1. FePTi (P-62m, no. 189), Se at the P position (next to 3 Fe and 6 Ti), 1 in 9: DFT-HSE06 near-Fermi-level density of states (DOS, window half-width ≈ 0.4 eV) 0.331 states/eV per atom
2. In3Te8Y3Zr (R-3m, no. 166), Hf at the Y position, 1 in 6: DFT-HSE06 (remark: doubtful: the moment doesn't fit the electron count, so bands are partly filled on this k-mesh) calculated ε(lowest unoccupied) − ε(highest occupied) 0.000 eV, total magnetization of the cell 0.751 Bohr magnetons, largest local spin magnetic moment μ_spin 0.286 Bohr magnetons
3. AuSn2Sb (R-3m), (11-20) surface, 8.4 Å film: HISS electron work function 4.5 eV
4. Fe3Ni3Pt (I4mm, no. 107), (1 0 0) facet, 6.4 Å film: DFT-PBEsol (remark: doubtful: the cell's symmetry or starting geometry may have kept it from a lower structure) electron work function 4.6 eV
5. CrRhTi2 (P4/mmm, no. 123), (1 1 0) facet, 4.2 Å film: vdW-DF3-opt2 electron work function 4.3 eV
6. AgAuMn (I4mm, no. 107), (1 1 0) facet, 7.1 Å film: DFT-r2SCAN specific surface energy 1.0 J/m^2
7. LiBC2O4F2 (Cmcm), neutral C vacancy, 40-atom cell: DFT-HSE06 maximum host-atom displacement 1.024 Å
8. Cu2GaZr (P6_3/mmc, no. 194), (10-10) facet, 7.2 Å film: DFT-HSE06 calculated bandgap 0.0 eV
9. MoN8W7 (Imm2, no. 44): r²SCAN+D3(BJ)-ATM (remark: doubtful: it includes the strain energy of another functional's geometry) formation energy from the elements -0.3 eV atom⁻¹
10. CSb2Sc2Y2 (I4/mmm, no. 139), (1 0 0) facet, 8.9 Å film: DFT-HSE06 electron work function 3.4 eV
11. CrGdO4 (I4_1/amd, no. 141): DFT-HSE06 (remark: doubtful) calculated bandgap 1.3 eV
12. Ca3Al2Si2 (Immm), (010) surface, 4.5 Å film: DFT-PBEsol electron work function 2.7 eV
13. cubic double perovskite AlO6Sr2Ta, Pt at the Al position, 1 in 4: DFT-r2SCAN (remark: doubtful) total magnetization of the cell 0.481 Bohr magnetons, largest local spin magnetic moment μ_spin 0.314 Bohr magnetons
14. Be2SSe4Zn3 (Cm, no. 8), (0 1 0) facet, 7.6 Å film: WC (remark: doubtful: it includes the strain energy of another functional's geometry) specific surface energy 0.5 J/m^2
15. K4AsP3H4 (P1): DFT-PBEsol (remark: doubtful) hole eff. mass (directional harmonic avg.) 1.786 mₑ
16. AgCu2PS4 (Pmn2_1, no. 31): r²SCAN+rVV10 calculated widest DOS gap near the Fermi level EF 1.493 eV, calculated ε(lowest unoccupied) − ε(highest occupied) 1.493 eV